Calculated properties

| Compound | Space group | System | Theory | Work function [eV] |
|---|---|---|---|---|
| Pt2Cu | Cmcm | (001) surface, 3.9 Å film | hybrid DFT (HSE06) | 5.43 |
| Sc3RhNi2(101) | P4/mmm, #123 | t_film = 9.0 Å | hybrid DFT (HSE06) | 3.52 |